Calculated properties

formula, space group, method, result
YNiSb, F-43m, the RPA on a second structure type (on r2SCAN's orbitals), "random phase approximation (RPA) energy difference, ZrBeSi prototype minus this structure 95 meV atom⁻¹; absolute energy difference with respect to the ZrBeSi-type polymorph in the random-phase approximation 95 meV atom⁻¹"
Sr4Hf3O10, I4/mmm, HSE06, computed band gap 5.3 eV
Ag4CdGe2S7, Cc, r2SCAN, density ρ 4.78 g/cc; energy above the lowest-energy combination of other phases 4 meV atom⁻¹; cohesion energy 3.31 eV atom⁻¹
Mg5Si2O8F2, P21/c, r2SCAN, bulk modulus 125 GPa